Calculated properties

compound, system, method, remark, result
(101) surface of α-cristobalite SiO₂ with 4.9 Q³ silanols/nm², "band of the bend of OH bonded to Hf and Si (one mode per cell) at the reacting site after the step Si-O-H* + HfCl4 → Si-O-HfCl3* + HCl (earlier: SiCl4 binds at O-H and loses Cl as HCl, then H2O replaces the grafted group's Cl with OH, releasing HCl (three times)), supercell cross-section 1.6 nm²", r2SCAN+rVV10, such values missed their lab check in r2SCAN+rVV10; the product may have lower forms, wave number (harmonic) 1093 1/cm
"OH-covered monoclinic HfO₂(1̄11) (2.3 terminal OH nm⁻², 2.3 bridging OH nm⁻²)", "band of the umbrella of CH3 bonded to Al (one mode per cell) at the reacting site after the step O-H* + AlMe3 → O-AlMe2* + CH4, supercell cross-section 1.3 nm²", r2SCAN+rVV10, such values missed their lab check in r2SCAN+rVV10; the product may have lower forms, wave number (harmonic) 1211 1/cm; harmonic wavenumber after deuteration (H → D) 955 1/cm
clean p(2×2)-reconstructed Si(100) surface with asymmetric dimers, "band of the C-H stretch of CH3 bonded to N (mixed with the antisymmetric C-H stretch of CH3 bonded to N; the higher in wavenumber of 2 such; one mode per cell) at the reacting site after the step HfCp(NMe2)3 → Hf(C5H5)(NMe2)2* + NMe2*, supercell cross-section 1.2 nm²", PBEsol, the product may have lower forms, wave number (harmonic) 2913 1/cm